Simulation summary

r2SCAN meta-GGA run on β-lead tellurite, (2 0 1) surface finished: specific surface energy = 0.32 J/m2
r2SCAN+U run on PbCuF6 (P-1) finished: ΔEf = -2.02 eV/atom
a photodiode's simulation (drift-diffusion, with HSE06's gap and AMSET on r2SCAN's bands) run on Ga4Se3S (P63mc) finished: photodiode 3 dB bandwidth = 24.25 GHz, efficiency-bandwidth product = 12.73 GHz, saturation current density J_sat = 5349.5 A/cm²
r2SCAN meta-GGA run on DyAlGe (Cmcm) finished: D_calc = 7.23 g/cm3, energy above the convex hull of competing phases = -32 meV per atom, density of states at the Fermi energy = 0.26 per eV per atom